Simulation summary

| Crystal | System | Theory | Remark | IR intensity per cell with the field normal to the surface [km/mol] |
|---|---|---|---|---|
| amorphous SiO2 surface carrying 4.1 × 10¹⁴ OH/cm² | band of the torsion of OH bonded to Si (one mode per cell) at the reacting site before the step O-H* + SiMe3(NEt2) → O-SiMe2(NEt2)* + CH4, lateral cell size 1.5 nm² | DFT-PBEsol | not checked against measurements; one small patch, and a learned potential made the glass; less sure, as it couples to atoms that were held | 9.4 |
| OH-modified Si(111) with one Si–OH bond at every surface Si atom | band of the torsion of OH bonded to Si (mixed with the motion of the slab's own bonds; 5 modes per cell) at the reacting site before the step O-H* + HfCl4 → O-HfCl3* + HCl, lateral cell size 1.2 nm² | DFT-PBEsol | not checked against measurements; an idealized termination; less sure, as it couples to atoms that were held | 0.0 |